Simulation summary

## ZrHfTiPdSi<sub>4</sub> (space group Pm, #6), m/n superlattice, m = 2, n = 2
PBEsol results
mean separation ⟨d⟩ between titanium and its 7 closest neighbors: 2.648 angstrom
mean separation ⟨d⟩ between hafnium and its 7 closest neighbors: 2.723 angstrom